First-principles data

Crystal & System & Theory & Remark & Result \\
\hline
CH₃CH(CH₃)OH adsorbate on γ-phase TiAl(110) with Al termination & - & rev-vdW-DF2 & - & ΔE_ZPE,ads 0.03 eV; q_Bader(ads) -0.15 e; change in work function due to adsorption of one adsorbate per 1.37 nm² -0.67 eV; wavenumber of the stiffest harmonic adsorbate mode 3336 1/cm \\
O₂ on the Si-terminated C49-TiSi₂(021) surface (a < c < b) & - & rev-vdW-DF2 & some starts fell apart, so it may be short-lived & ΔE_ZPE,ads 0.04 eV; q_Bader(ads) -1.34 e; change in work function due to adsorption of one adsorbate per 1.36 nm² 0.23 eV; wavenumber of the stiffest harmonic adsorbate mode 743 1/cm \\
CH₂NH* on Si-terminated IrSi(011) (setting with b < a < c) & - & rev-vdW-DF2 & - & ΔE_ZPE,ads 0.1 eV; q_Bader(ads) -1.12 e; change in work function due to adsorption of one adsorbate per 1.57 nm² -0.34 eV; wavenumber of the stiffest harmonic adsorbate mode 3359 1/cm \\
N/Ti-terminated TiN(100) with adsorbed CH₃Cl & - & rev-vdW-DF2 & - & ΔE_ZPE,ads 0.03 eV; q_Bader(ads) -0.03 e; change in work function due to adsorption of one adsorbate per 1.07 nm² -0.36 eV; wavenumber of the stiffest harmonic adsorbate mode 3079 1/cm \\
Co/Si-terminated CoSi(100) with adsorbed HCHO & - & rev-vdW-DF2 & - & ΔE_ZPE,ads 0.06 eV; q_Bader(ads) -0.93 e; change in work function due to adsorption of one adsorbate per 1.17 nm² 0.01 eV; wavenumber of the stiffest harmonic adsorbate mode 2993 1/cm \\
CH₃CH₂CH₂CH₃* on tetragonal MoSi₂(110) (Mo/Si termination) & - & rev-vdW-DF2 & - & ΔE_ZPE,ads -0.02 eV; q_Bader(ads) -0.03 e; change in work function due to adsorption of one adsorbate per 1.25 nm² -0.49 eV; wavenumber of the stiffest harmonic adsorbate mode 3019 1/cm \\
AlCl adsorbed on Ru(0001) & - & rev-vdW-DF2 & - & ΔE_ZPE,ads 0.04 eV; q_Bader(ads) 0.92 e; change in work function due to adsorption of one adsorbate per 1.02 nm² 0.33 eV; wavenumber of the stiffest harmonic adsorbate mode 558 1/cm \\
Ni/Si-terminated NiSi(111) with adsorbed Ni(CH₂CHCH₂)₂ & - & rev-vdW-DF2 & - & ΔE_ZPE,ads 0.03 eV; q_Bader(ads) -1.17 e; change in work function due to adsorption of one adsorbate per 1.16 nm² -0.84 eV; wavenumber of the stiffest harmonic adsorbate mode 3107 1/cm \\
cyclo[CH₂CH₂CH₂CH₂CHCH]* on Mo(110) & - & rev-vdW-DF2 & - & ΔE_ZPE,ads -0.08 eV; q_Bader(ads) -0.76 e; change in work function due to adsorption of one adsorbate per 1.12 nm² -0.81 eV; wavenumber of the stiffest harmonic adsorbate mode 2974 1/cm \\
AlCl₃(ads) on Rh(211) & - & rev-vdW-DF2 & some starts fell apart, so it may be short-lived & ΔE_ZPE,ads 0.01 eV; q_Bader(ads) 0.26 e; change in work function due to adsorption of one adsorbate per 1.07 nm² 0.23 eV; wavenumber of the stiffest harmonic adsorbate mode 377 1/cm \\
Al(Me-amd)(CH3)2 adsorbed on Al-terminated θ-CuAl2(001) & Me-amd: N,N'-dimethylacetamidinate & rev-vdW-DF2 & some starts fell apart, so it may be short-lived & ΔE_ZPE,ads 0.03 eV; q_Bader(ads) -1.65 e; change in work function due to adsorption of one adsorbate per 1.46 nm² -0.25 eV; wavenumber of the stiffest harmonic adsorbate mode 3009 1/cm \\
CH₃C(O)NCH₂(ads) on Ni(111) & - & rev-vdW-DF2 & - & ΔE_ZPE,ads 0.04 eV; q_Bader(ads) -0.61 e; change in work function due to adsorption of one adsorbate per 0.85 nm² -1.08 eV; wavenumber of the stiffest harmonic adsorbate mode 3070 1/cm \\
BCl₃(ads) on W(110) & - & rev-vdW-DF2 & - & ΔE_ZPE,ads -0.01 eV; q_Bader(ads) -0.86 e; change in work function due to adsorption of one adsorbate per 1.14 nm² -0.31 eV; wavenumber of the stiffest harmonic adsorbate mode 580 1/cm \\
SiH₃F on Si-terminated MnP-type RhSi(011), axes b < a < c & - & rev-vdW-DF2 & some starts fell apart, so it may be short-lived & ΔE_ZPE,ads -0.01 eV; q_Bader(ads) -0.11 e; change in work function due to adsorption of one adsorbate per 1.58 nm² -0.05 eV; wavenumber of the stiffest harmonic adsorbate mode 2163 1/cm \\
CH3NC(CH3)NCH2 adsorbed on Al-terminated RuAl(100) & - & rev-vdW-DF2 & - & ΔE_ZPE,ads 0.07 eV; q_Bader(ads) -1.69 e; change in work function due to adsorption of one adsorbate per 1.07 nm² -0.26 eV; wavenumber of the stiffest harmonic adsorbate mode 3060 1/cm \\
HCl adsorbed on Al/Ir-terminated IrAl(110) & - & rev-vdW-DF2 & - & ΔE_ZPE,ads 0.01 eV; q_Bader(ads) -0.11 e; change in work function due to adsorption of one adsorbate per 1.02 nm² 0.48 eV; wavenumber of the stiffest harmonic adsorbate mode 2196 1/cm \\